Calculations on the complex formed by a substitutional W impurity at the Hf site and a Hf vacancy in monoclinic HfO2 [P21/c] (total magnetic moment 2 μB for q = +2 and 1 μB for q = +1) with r2SCAN (remark: the same atoms are lower as another defect; the pair isn't bound at some charges; such values missed their lab check) yield an effective phonon frequency ħΩ for charge state +2 in the +2/+1 configuration coordinate diagram of 25 meV, an E(q = +1, Req of q = +2) − E(q = +1, Req of q = +1) of 1.42 eV, a SHR in charge state +1, from the geometry of charge state +2 of 45, an effective phonon frequency ħΩ for charge state +1 in the +2/+1 configuration coordinate diagram of 28 meV and a photoluminescence linewidth at 0 K for recombination of a conduction-band electron with the defect in charge state +2 of 0.51 eV.
With r2SCAN+rVV10, we obtain for the reaction Si-N + HCl → Si-Cl + H-N of one molecule with one Si-N bond in amorphous Si2N2O (at one 1.72 Å bond picked for a low transition state, with the attacked Si bonded to 1 O and 3 N, and the leaving N to 3 Si at angles of 87° and 122° to the bond) (remark: barely checked against measurements; a learned potential made the glass; probably about 0.2 eV too low, to judge by coupled cluster on molecules; the highest of 2 saddles; the attacked bond doesn't fully break) a transition-state energy relative to the gas-phase molecule and pristine glass of 0.37 eV and a reaction barrier measured from the molecule's most stable state beside the bond of 0.11 eV.
Calculations on the reaction CH4* → CH3* + H* on Ir(211) precovered with 8.2 CH3 per nm² (1.09 nm² cell) with harmonic transition-state theory on optB88-vdW//rev-vdW-DF2 (remark: the same calculation in rev-vdW-DF2 missed its lab check on clean surfaces' barriers; the barrier may be too high, as the path starts above the reactants' lowest state) yield a log10 k_fwd (s⁻¹) at 200 °C of -5.0, a log10 k_fwd (s⁻¹) at 300 °C of -2.5, a log10 k_fwd (s⁻¹) at 400 °C of -0.8, a base-10 logarithm of the per-site reverse rate constant in s⁻¹ at 300 °C and unit coverages of 8.1 and a log10 of the probability of reaction per impinging gas molecule at 300 °C, provided the layer does not block it of -13.4.
Calculations on the reaction AlH3(N(CH3)3)* → AlH3* + N(CH3)3* on Ru(0001) precovered with 13.8 Al per nm² (1.02 nm² cell) with harmonic transition-state theory on RPBE//rev-vdW-DF2 (remark: an adsorbed state may be short-lived; the surface itself rearranges; no saddle, as the path falls straight to the products; may be too fast, as any rise to the separated fragments isn't counted) yield a log10 k_fwd (s⁻¹) at 200 °C of 10.1.
Calculations on fluorine incorporated in place of oxygen in an amorphous In-Ga-O network (In-to-Ga ratio of 1 to 1) (site: O, original bonds: O–Ga 1.84 Å, O–Ga 1.85 Å, O–In 2.18 Å) with r2SCAN (remark: a learned potential made the glass; not checked against measurements; one site in one model) yield a Fermi level, counted upwards from the conduction band minimum, at which the ion takes two electrons and parts into a neutral O vacancy and a distant ion (charge +1) of 0.57 eV.
With rev-vdW-DF2, we obtain for conversion of surface-bound cyclo[CCHCHCHCHCH] to cyclo[CCCHCHCHCH] by O adatoms, with OH* as co-product, on Rh(100) a length of the breaking C-H bond in the transition state of 1.47 Å, a H-O bond length in the transition state (forming bond) of 1.15 Å, a magnitude of the TS imaginary frequency with the slab atoms held fixed of 1027 cm^-1, a total net Bader charge of the adsorbed species in the TS geometry of -0.85 e and a ZPE correction to the forward barrier of -0.12 eV.
With r2SCAN, we obtain for H interstitial in amorphous In-Ga-Mg-O (In:Ga:Mg = 1:1:1) (charge state +1, H forms a hydroxyl on an O with one Mg (1.99 Å) and two In neighbours (2.17, 2.19 Å), nearest other O 1.72 Å from H) (remark: a learned potential made the glass; this method's wavenumbers just missed their lab check) an O-H stretching mode frequency (harmonic) of 3143 cm^-1, an O-H bond length of 0.994 Å and a Bader charge of H of 0.62 e.
Calculations on an In atom (bonded to 5 O; 3.75 Å from the defect) at interstitial H (charge -1; as a hydroxyl; nearest metals Ga at 2.7 Å, Ga at 2.7 Å, In at 2.8 Å, In at 2.8 Å and Ga at 3.2 Å) in indium gallium oxide (amorphous, 3 In per 1 Ga) with r2SCAN (remark: not checked against measurements; a learned potential made the glass; metals trap two of the electrons, and in HSE06 such forms are almost never as stable as charge +1; includes a lasting rearrangement of the glass; without the cell's charged background, about 0.2 eV higher per unit of positive charge; with the core hole its sign may differ) yield an initial-state ΔBE(In 1s) vs. the In mean in the defect-free film of -0.11 eV and an initial-state In 1s core-level binding energy shift relative to the same atom in the defect-free structure of 0.13 eV.
Calculations on an ordered monolayer of the phosphonic acid C18H39O3P (R-PO(OH)2 → RPO3H* + ½ H2, R = octadecyl) on bare Ni(111) (4.81 molecules per nm², 1 per cell) with r2SCAN+rVV10 on rev-vdW-DF2 geometries (remark: not checked against measurements; uncertain by about 0.2 μB) yield a change in the ferromagnetic slab's spin magnetic moment on monolayer formation of 0.0 μB per molecule.
With rev-vdW-DF2//r2SCAN+rVV10, we obtain for the reaction O-Al(NMe2)2* + H2O → O-Al(NMe2)(OH)* + HNMe2 (co-reactant's ligand exchange; following O-H* + Al(NMe2)3 → O-Al(NMe2)2* + HNMe2; the grafted Al is bonded to one O and one OH of the surface) on α-cristobalite SiO2(101) with 4.9 single silanols per nm² (1.63 nm² cell) (remark: r2SCAN+rVV10 missed its lab check on barriers; a barrierless path may exist) an energy barrier relative to the adsorbed reactants of 0.01 eV, an energy of the transition state with respect to the infinitely separated reactants of -0.75 eV and a reverse barrier height measured from the adsorbed product state of 0.92 eV.
With rev-vdW-DF2, we obtain for the reaction Ru(acac)2(CO)2* + H* → Ru(acac)(CO)2* + Hacac* on Al-terminated RuAl(100) (Hacac: acetylacetone (enol), acac: acetylacetonate) (remark: this method puts whole depositions too far uphill) a surface reaction energy ΔE, each adsorbate in its own cell of -1.57 eV.
Calculations on La on Zr's site next to a vacancy of O in monoclinic ZrO2 [P21/c] (in its lowest form at each charge) with DD-r2SCAN (remark: not checked against measurements) yield a relaxation volume for q = +1, EF at the VBM of 7.3 Å^3, a trace of the relaxation volume tensor for q = +1, EF at the CBM of 7.6 Å^3, a slope of defect formation energy vs. (001) biaxial tensile strain, charge state +1, Fermi level at VBM of -105 meV/% and a dE_f/dε (uniaxial stress ∥ [100], tensile ε > 0, q = +1, EF = E_VBM) of 2 meV/%.
Calculations on a Zn vacancy in ZnTe (most stable geometry for each charge state) with HSEsol (remark: not checked against measurements) yield a one third of the trace of the isotropic elastic dipole tensor, Tr(P)/3, in the -2 charge state with the Fermi energy at the valence-band edge (positive if the defect expands the lattice) of -6.4 eV.
With r2SCAN+rVV10, we obtain for P-substituted zinc blende AlN (2.08% of anion sites) (Al48PN47 supercell, zero stress) a cell volume normalised by the number of cation sites of 21.12 Å^3.
Calculations on aqueous [Cd(C4H4O6)(OH)(H2O)2]⁻ (distorted octahedral, singlet, ligand bound by 2 alcohol OH and 1 carboxyl O, protonated at coordinated alcohol O ×2; ligand, in any protonation state: L-tartrate) with B3LYP-D4/C-PCM with no outer waters yield a harmonic frequency of the highest-energy normal mode of 3831 cm^-1.
Calculations on a C atom (in C3H9Si; bonded to 3 H and Si; one of 3 alike) of the adsorbed product of the step N-H* + SiMe3(NMe2) → N-SiMe3* + HNMe2 on θ-TaN(0001), with a full layer of NH in the places of the next N (coverage 1.12 × 10¹⁴ cm⁻²) with PBEsol ΔSCF on r2SCAN+rVV10 geometries (remark: not checked against measurements; an idealized termination; the program warned about the relaxation's electronic state; the slab is probably too thin, so it may be 0.4 eV off; the product may have lower forms; the hole is probably overscreened in this small cell) yield a core-level C 1s binding-energy shift (relative to C bonded to 3 H and Si in gaseous SiMe3(NMe2), after adding the adsorbate-free surface's work function) of -2.24 eV.